Calculated properties

An O atom (bonded to 1 In, 1 Ga and 1 Zn at 1.90 to 2.12 Å) in amorphous InGaZnO4 with a low mass density of 4.75 g cm⁻³ (defect-free, melt-quenched sample 5) was studied in r2SCAN with semicore states (remark: such values missed their lab check; a learned potential made the glass), where its ¹⁷O C_Q equals 5.69 MHz. Zn/Nb co-doped rocksalt GaN with 4.17% Zn and 2.08% Nb on the cation sites (fully relaxed, single Ga45Zn2NbN48 SQS) was studied in LDA (remark: not checked against measurements), where its a-axis length equals 4.194 Å. Within r2SCAN, H interstitial in amorphous In-Ga-Zn-O (In:Ga:Zn = 1:1:2) (q = +1, hydroxyl site: O coordinated by Zn (2.14 Å), In (2.18 Å), In (2.37 Å), next O 2.61 Å away from H) (remark: a learned potential made the glass; this method's wavenumbers just missed their lab check) is found to have a harmonic vibrational frequency of the O-H stretch of 3726 cm^-1, a bond length d(O-H) of 0.967 Å and a net Bader charge of H of 0.57 e. the Σ9 (111)/(-1-15)[1-10] asymmetric tilt grain boundary in L12 Al3Sc was studied in LAK + Landauer transport (remark: the same calculation in r2SCAN missed its lab check on pure metals' clean boundaries), where its RA equals 2.05 fΩ m², its average reflection probability R for electrons incident from the (111) grain equals 52.1 %, its average reflection probability R for electrons incident from the (-1-15) grain equals 54.8 % and its Landauer–Büttiker conductance per unit area equals 0.2605 ×10¹⁵ S/m². Within DD-RSH-CAM, tantalum on the boron site (Ta_B) in cubic BAs is found to have a d_NN(Ta–B) at q = -1 of 2.12 Å, a tantalum displacement from the lattice site in the -1 charge state of 2.03 Å, a d_NN(Ta–B) at q = -2 of 2.11 Å and a tantalum displacement from the lattice site in the -2 charge state of 2.07 Å. Within r2SCAN+rVV10//rev-vdW-DF2, SiHBr2 adsorbed on Si-terminated t-WSi2(112) (remark: the same calculation in rev-vdW-DF2 missed its lab check; some starts fell apart, so it may be short-lived) is found to have an E_f [HBr(g)/SiH4(g)/H2(g) reference] of -2.85 eV. Within DD-r2SCAN + one-dimensional multiphonon theory with HSE06 coupling, Au on Ge's site in diamond-cubic Ge [Fd-3m] (net spin 1 μB at charge 0 and 0 μB at charge -1) (remark: the spin is unsure; from an extrapolated curve; other routes probably dominate; such values missed their lab check badly, and real capture can be far faster) is found to have a direct NMP electron capture cross section, 300 K, charge state 0 of 1.8e-21 cm² and a direct nonradiative multiphonon hole capture cross section at room temperature, initial charge state -1 of 5.4e-18 cm². Within transition-state theory on r2SCAN+rVV10, the reaction O-H* + MoO2Cl2 → O-MoO2Cl* + HCl at a full inhibitor layer of CF3C2H4SH (bound by CF3C2H4SH + OH* → C3H4SF3* + H2O; 2.7 per nm²) on amorphous Al2O3 with 7.2 OH per nm² (1.11 nm² cell, gas at 10 Pa) (remark: not checked against measurements; an unconfirmed saddle; one patch of a glass that a learned potential made; the separated products may be too high; the slab has a lower form; with estimated vibrations) is found to have a log10 of the site-normalized net reaction rate in s⁻¹ at 250 °C, with competing channels neglected of -0.3, a log10 of the site-normalized net reaction rate in s⁻¹ at 400 °C, with competing channels neglected of -0.3 and a log10 of the site-normalized net reaction rate in s⁻¹ at 550 °C, with competing channels neglected of -0.2. a free-standing (0001) film of 10 cation layers cut from wurtzite (P63mc) AlN (2×2 cell, with 1 × (N³⁻ added on the positive face and N³⁻ taken off on the negative face) per 33 Å² cell) was studied in r2SCAN+rVV10 (remark: not checked against measurements), where its average bond length d_avg in cation layer 7 counted from the face on the positive side of the polarization equals 1.887 Å, its average bond length d_avg in cation layer 8 counted from the face on the positive side of the polarization equals 1.887 Å, its average bond length d_avg in cation layer 9 counted from the face on the positive side of the polarization equals 1.882 Å and its average bond length d_avg in cation layer 10 counted from the face on the positive side of the polarization equals 1.817 Å. Within r2SCAN+rVV10 with PBEsol's Born charges and ε∞, r-TiO2 (rutile phase) ((101) epilayer on RhO2 with no misfit relaxation, P21/c structure, axes of the rutile prototype, monodomain, 0 K, strain held constant) (remark: this method missed its lab check; functionals disagree over twofold along one direction; undoped rutile TiO2 comes out much too soft) is found to have a static relative permittivity ε_r (lowest principal value) of 156, a second-largest eigenvalue of the total (electronic + ionic) dielectric tensor of 198 and a highest principal value of the static permittivity tensor of 318. Within harmonic transition-state theory on rev-vdW-DF2, decomposition of adsorbed CH3C(CH)CH to adsorbed CH3CCH and adsorbed CH on the Mo(110) surface (remark: this method missed its lab check on barriers) is found to have a log10 k_f(200 °C) in s⁻¹ of 10.3, a log10 k_f(300 °C) in s⁻¹ of 10.7, a log10 k_f(400 °C) in s⁻¹ of 11.0 and a log10 of the reverse reaction rate per site in s⁻¹ at unit coverages and 300 °C of 0.2. Within r2SCAN ΔSCF, the complex formed by a gallium-site vacancy and oxygen on the nitrogen site (V_Ga–O_N) in wurtzite GaN [P6_3mc] (charge -2, atom: N with 3 Ga at 1.85 Å, 2.1 Å from the defect) (remark: such values missed their lab check) is found to have a N 1s core-level binding energy shift from the defect-free crystal of -2.18 eV, a N 1s BE shift due to initial-state effects, relative to the perfect lattice of -2.22 eV and a screening contribution to the N 1s binding-energy shift with respect to the pristine crystal of 0.04 eV.